Simulation summary

PtRh [R$\bar{3}$m, No. 166] by r²SCAN => mass per unit volume 17.05 g cm⁻³, energy relative to the most stable decomposition products 26 meV atom⁻¹, E$_{coh}$ 5.56 eV per atom, DOS(E$_F$) 1.64 per eV per atom
MgY$_2$Se$_4$ [Fd$\bar{3}$m, No. 227] by r²SCAN => mass per unit volume 4.37 g cm⁻³, energy relative to the most stable decomposition products 2 meV atom⁻¹, E$_{coh}$ 4.85 eV per atom